Computed values

| Crystal | Symmetry | Functional | Shear modulus [GPa] | Young's modulus [GPa] |
|---|---|---|---|---|
| orthorhombic Li₂PdO₂ | Immm | r2SCAN | 48.6 | 126 |
| monoclinic USb₂O₆ | C2/m | r2SCAN+rVV10 | 39 | 93 |
| orthorhombic Nb₃GaSi | Pmc2₁ | r2SCAN | 118 | 293 |
| LuRuB2 | Pnma | PBEsol | 127 | 318 |
| orthorhombic BaMnF₄ | Cmc2₁ | r2SCAN+U | 24 | 62 |
| rhombohedral ZnMnTi₂O₆ | R3 | r2SCAN+U | 79 | 207 |
| YHfZr2N4 | R3m | r2SCAN | 155 | 384 |
| tetragonal AgCd₂GaSe₄ | I4̄2m | r2SCAN+rVV10 | 16 | 43 |
| NiTeO3 | Pnma | r2SCAN+U | 66 | 166 |
| tetragonal CrPd₆Te₂ | I4̄m2 | r2SCAN | 21 | 58 |
| Ag2BeSiTe4 | I-4 | r2SCAN | 20 | 53 |
| hexagonal RaNiO₃ | P6₃/mmc | r2SCAN+U | 34 | 90 |
| orthorhombic Hg₂CdS₃ | Cmc2₁ | r2SCAN+rVV10 | 14 | 39 |
| orthorhombic Ca₂Ge | Pnma | r2SCAN+rVV10 | 24 | 60 |
| rhombohedral Sc₄Au₃Al | R3̄m | r2SCAN+rVV10 | 36 | 98 |
| rhombohedral Y₃SbO₆ | R3̄ | r2SCAN | 55 | 147 |